Calculated properties

| Formula | Symmetry | Case | Theory | Remark | ⁷³Ge isotropic HF parameter a [MHz] | Anisotropic ⁷³Ge hyperfine coupling constant b (A∥ = a + 2b) [MHz] |
|---|---|---|---|---|---|---|
| diamond-cubic germanium | Fd-3m | Cr<sub>i</sub>, at the measured lattice, charge +1, spin 5/2, about Td symmetry, nucleus: Ge with 4 Ge at 2.45 Å, 6.19 Å from the atom with the most spin, mean of 12 alike | HSE06 hybrid DFT | the isotropic part lacks core polarization | -0.50 | -0.02 |